Computed values

1. CCO adsorbed on Rh(111) with a precoverage of 3.0 CHC nm⁻², slab area 1.01 × 10⁻¹⁴ cm² per cell: rev-vdW-DF2 nearest surface Rh distance from adsorbate C 1.96 Å, d(C–C) in the adsorbate 1.39 Å, intramolecular C–O bond length of the adsorbed species 1.19 Å
2. Ir [Fm-3m], cleavage through a sheet of Ge on Ir sites in the (111) plane, 3.91 Ge per nm² or 1 per 4 primitive cells of the plane, neutral cell, cut between atomic planes 2.22 Å apart: r2SCAN+rVV10 on r2SCAN geometries (remark: not checked against measurements) change in unrelaxed cleavage energy per Ge atom with respect to the pristine crystal -1.04 eV, critical stress σ<sub>c</sub> for rigid cleavage, estimated at the r²SCAN peak-stress opening 39.1 GPa, peak traction change Δσ<sub>max</sub>/σ<sub>max</sub>,0 relative to the pure crystal (estimated at the r²SCAN peak opening) -13.3 %
3. borophosphosilicate glass with a 3:2:14 molar ratio of boron to phosphorus to silicon (model composition Si<sub>28</sub>B<sub>6</sub>P<sub>4</sub>O<sub>75</sub>), reaction Si-O + H2S → Si-SH + H-O of one molecule with one Si-O bond, at one Si–O–B site with a 140° angle, chosen for a low-energy product, scissile bond 1.6 Å, 4 O on the attacked Si, 1 B and 1 Si on the leaving O: r2SCAN+rVV10 (remark: not checked against measurements; the glass is a bond-switching model) initial-state energy (molecule next to the bond) referenced to the free gas and the bare glass -0.39 eV
4. alpha-quartz SiO2 [P3221], Al on Si's site next to interstitial H, net spin 0 μB at charge 0 and 1 μB at charge -1: HISS (remark: one charge is never the lowest (negative U); one vibration describes it poorly; the carrier changes its orbital on the way; from an extrapolated curve; such barriers missed their lab check, and real ones can be far lower) classical electron capture barrier at charge 0 from the configuration coordinate diagram 0.98 eV, electron capture barrier from Marcus theory (initial charge state 0) 0.84 eV
5. amorphous In-Zn oxide (In:Zn = 1:5), Zn atom (bonded to 4 O; 3.15 Å from the defect) at interstitial H (charge -1; as H on metal; nearest metals Zn at 1.6 Å, In at 1.9 Å, Zn at 2.2 Å, Zn at 3.1 Å and In at 3.2 Å): LAK on r2SCAN geometries (remark: such values missed their lab check; a learned potential made the glass; usually not the lowest form at this charge; includes a lasting rearrangement of the glass) C_Q(⁶⁷Zn) -11.9 MHz
6. bare, unpassivated (001) surface of the C54 polymorph of TiSi<sub>2</sub>, surface Ti atom (bonded to 8 Si, and to Cl and Al of the adsorbate; 0.1 Å above the adsorbate-free surface's top heavy atom) beside reacted AlMeCl2 (inserted into a surface bond), areal coverage of 0.64 per square nanometer: r2SCAN+rVV10 (remark: the thin slab distorts; the surface is metastable, as it has a lower form; other products may be lower) min. Ti-Si bond distance 2.55 Å, distance from Ti to its farthest bonded Si neighbor 2.86 Å, length of the Ti-Cl bond to the adsorbed species 2.55 Å, length of the Ti-Al bond to the adsorbed species 3.10 Å
7. elementary step Ni(CO)<sub>4</sub>* → Ni(CO)<sub>3</sub>* + CO* over the Ni/Si termination of NiSi(111) after deposition of 7.8 Ni atoms per nm², slab area 1.16 × 10⁻¹⁴ cm² per cell: rev-vdW-DF2 (remark: this method missed its lab check on clean surfaces' barriers; the saddle is mainly another motion than the bond's breaking; the clean surface's value is doubtful) E<sub>TS</sub>(covered) − E<sub>TS</sub>(clean), both relative to the gas phase -1.64 eV
8. amorphous Ga-Zn oxide (Ga:Zn = 5:1), Ga atom (neighbours O at 1.90, 1.92, 2.00 and 2.00 Å; H at 1.61 Å; nearest metal Ga at 2.93 Å; 1.61 Å from the defect) at an O vacancy with one H 2.1 Å away (charge -1; as H on metal; the missing O was bonded to 3 Ga; the metals nearest to the vacant site are Ga at 1.5 Å, Ga at 1.6 Å, Ga at 2.1 Å, Ga at 3.2 Å and Zn at 3.3 Å): LAK ΔSCF on r2SCAN geometries (remark: not checked against measurements; a learned potential made the glass; metals trap two of the electrons; without the cell's charged background, about 0.2 eV higher per unit of positive charge) Ga 2p core-level shift (CLS) from the mean Ga binding energy in the pristine film -0.22 eV
9. aqueous GeH<sub>2</sub>(SiH<sub>3</sub>)-SiH<sub>3</sub> + HF reaction (Ge–Si cleavage, SiGe cluster model), 4 extra explicit H2O, [etchant] = 1 M, direct route, no adduct: ωB97M-V/SMD//B3LYP-D4 (remark: this method missed its lab check; the change with temperature is unreliable; ωB97M-V's barriers for Ge and SiGe are far above those from measured etch rates) maximum Gibbs energy rise from the reactants or any minimum to a later transition state at 80 °C 180.8 kJ mol⁻¹, log10 of the Eyring rate constant per bond (s⁻¹) at 80 °C and 1 M etchant -13.9
10. amorphous InZnO_x (In/Zn = 2/1), O atom (bonded to 3 In and 1 Zn; 3.06 Å from the defect) at interstitial H (charge -1; as a hydroxyl; nearest metals Zn at 2.2 Å, In at 2.3 Å, In at 2.4 Å, In at 2.6 Å and Zn at 2.7 Å): HSE06 on r2SCAN geometries (remark: such values missed their lab check; a learned potential made the glass; it may ionize in a larger cell; metals trap two of the electrons, and in HSE06 such forms are almost never as stable as charge +1; includes a lasting rearrangement of the glass; the sign means little, as η is near 1) ¹⁷O NMR quadrupolar coupling parameter C_Q 1.88 MHz
11. a-InGaZnO (In:Ga:Zn = 1:1:2), O atom (bonded to 2 In and 2 Zn; 3.07 Å from the defect) at interstitial H (charge -1; as H on metal; nearest metals Zn at 1.7 Å, Zn at 1.8 Å, Zn at 2.8 Å, Zn at 3.0 Å and In at 3.0 Å): LAK on r2SCAN geometries (remark: such values missed their lab check; a learned potential made the glass; usually not the lowest form at this charge) ¹⁷O NMR quadrupolar coupling parameter C_Q 2.36 MHz
12. a-InGaZnO (In:Ga:Zn = 3:2:1), O atom (bonded to 1 In and 2 Ga; 3.90 Å from the defect) at interstitial H (charge +1; as a hydroxyl; nearest metals Zn at 2.4 Å, In at 2.6 Å, Zn at 2.8 Å, Ga at 3.2 Å and Ga at 3.4 Å): r2SCAN (remark: such values missed their lab check; a learned potential made the glass) ¹⁷O NMR quadrupolar coupling parameter C_Q 4.73 MHz, quadrupole asymmetry parameter η 0.59
13. reaction Ru(dmpd)2* → Ru(CH3C(CH)CHC(CH2)CH3)(dmpd)* + H* on Ru(10-15) precovered with 1.2 dmpd per nm², 1.69 nm² cell, dmpd: 2,4-dimethylpentadienyl: rev-vdW-DF2 (remark: this method missed its lab check on clean surfaces' barriers; an adsorbed state may be short-lived) energy barrier for the surface reaction from the adsorbed initial state 0.25 eV
14. monoclinic gallium oxide, vacancy-S pair (V<sub>Ga</sub>–S<sub>O</sub>), on an Ga site with 4 O neighbours (mean 1.84 Å) and an O site with 4 Ga neighbours (mean 2.01 Å), total moment 1 μB at q = +2 and 0 μB at q = +1, metastable geometry at q = +2 and +1: DD-r2SCAN (remark: it has rearranged away from the named sites; one charge is never the lowest (negative U); the same atoms are lower as another defect; the host also self-traps holes; such barriers missed their lab check, and real ones can be far lower) Marcus hole-capture barrier, q = +1 0.19 eV
15. sphalerite zinc selenide, H-Al pair (H<sub>i</sub>–Al<sub>Zn</sub>), charge 0, C3v symmetry, local vibrational mode: the highest of 3, mainly a stretch of Al-H: r2SCAN fractional contribution of the defect's hydrogen atom to the kinetic energy of the mode 0.97, fractional contribution of the defect's aluminum atom to the kinetic energy of the mode 0.03, angle of the mode eigenvector to a ⟨111⟩ axis at the defect's hydrogen atom 0 deg
16. 4H-SiC [P63mc], Be on Si's site next to interstitial F, 4H polytype, charge 0, spin 1/2, on the hexagonal site of Si, about Cs symmetry, nucleus: C with 3 Si at 1.84 to 1.85 Å, with the most spin: DD-PBE0 on HSE06 geometries ¹³C isotropic hyperfine parameter a<sub>iso</sub> 65.9 MHz, b(¹³C) (where A∥ = a + 2b) 59.5 MHz, integrated spin magnetization in the atom's Voronoi volume 0.630 electrons
17. splitting of Mo(PF<sub>3</sub>)<sub>2</sub>* into Mo(PF<sub>3</sub>)* and PF<sub>3</sub>* on the Mo<sub>5</sub>Si<sub>3</sub>(110) surface with silicon as the outermost layer: harmonic transition-state theory on r2SCAN+rVV10//rev-vdW-DF2 (remark: the same calculation in rev-vdW-DF2 missed its lab check on barriers; an earlier saddle may be higher) base-10 logarithm of the forward reaction rate constant in s⁻¹ at 200 °C -7.7, base-10 logarithm of the forward reaction rate constant in s⁻¹ at 300 °C -4.1, base-10 logarithm of the forward reaction rate constant in s⁻¹ at 400 °C -1.6
18. aqueous oxidation of the Si-C bond in Si(OH)F<sub>2</sub>-CH<sub>2</sub>SiH<sub>3</sub>, a cluster model of SiC or SiCO, by the HO<sub>2</sub>⁻ anion, explicit solvation by 3 extra waters, 1 molar etchant, oxidation in more than one elementary step: ωB97M-V/C-PCM//B3LYP-D4 (remark: this method missed its lab check; the change with temperature is unreliable; B3LYP-D4 and ωB97M-V disagree, so the saddle may be misplaced; probably too high, as this functional overestimates saddles with a long O-O bond) log10 of the Eyring rate constant per bond (s⁻¹) at 80 °C and 1 M etchant -4.4
19. amorphous In-Zn oxide (In:Zn = 5:1), In atom (neighbours O at 2.02, 2.08, 2.13, 2.14 and 2.27 Å; nearest metal Zn at 3.02 Å; 1.92 Å from the defect) at an O vacancy (charge +2; the missing O was bonded to 3 In; nearest metals In at 1.9 Å, In at 2.1 Å, In at 3.0 Å, In at 3.6 Å and In at 3.7 Å): r2SCAN (remark: not checked against measurements; a learned potential made the glass; includes a lasting rearrangement of the glass; without the cell's charged background, about 0.2 eV higher per unit of positive charge; with the core hole its sign may differ) initial-state chemical shift of the In 1s binding energy from its mean in the defect-free film -0.15 eV, In 1s binding energy shift without final-state effects, relative to the same atom in the absence of the defect -0.36 eV
20. thermal ALD cycle MoO<sub>2</sub>I<sub>2</sub> / purge / B<sub>2</sub>H<sub>6</sub> / purge for Mo on Mo(321), doses: 10 Pa for 2 s then 100 Pa for 10 s, with 5 s purges: a mean-field microkinetic model on RPBE//rev-vdW-DF2 (worse than guessing on published processes) (remark: this model missed its lab check; every site acts as a step edge in the model; saturation is unsure, as dense layers rebuild the surface; no growth of Mo, with solid B favoured; that may be false, as this functional puts deposition too far uphill) net Mo GPC at 400 °C -0.0053 atoms/nm²
21. a 6-layer stack of WS2 in AbA BcB CaC AbA CaC AbA stacking, sites lettered from the bottom, anions in capitals: rev-vdW-DF2 with spin-orbit coupling (remark: not checked against measurements) layer-resolved CBM weight (layer 5, numbered bottom to top) 4 %, layer-resolved CBM weight (layer 6, numbered bottom to top) 1 %
22. aqueous conversion of [Fe(C3H2O4)(OH)(H2O)2]⁻ (trigonal bipyramidal, quintet, ligand bound by 2 carboxyl O) to [Fe(C3H2O4)(OH)(H2O)]⁻ (tetrahedral, quintet, ligand bound by 2 carboxyl O), balanced by liquid water; ligand, in any protonation state: malonate: r2SCAN-D4/SMD//B3LYP-D4 with no outer waters (remark: not checked against measurements) standard Gibbs energy change at 25 °C 8.0 kJ mol⁻¹
23. TaN [Fm-3m], cleavage on the (111) plane, cut between atomic planes 1.27 Å apart, with Ta outermost on one side and N on the other: r2SCAN (remark: in r2SCAN the structure is unstable, or nearly so, even before it's strained) areal density of broken bonds 35.9 per nm²
24. SiH2I adsorbed on Co/Si-terminated CoSi(100) precovered with 3.2 Me-amd per nm², 1.56 nm² cell, Me-amd: N,N'-dimethylacetamidinate: optB88-vdW//rev-vdW-DF2 (remark: the same calculation in rev-vdW-DF2 missed its lab check on clean surfaces; the layer has a lower arrangement that the search missed) formation energy w.r.t. SiH<sub>4</sub>(g) + HI(g) + H<sub>2</sub>(g) -1.60 eV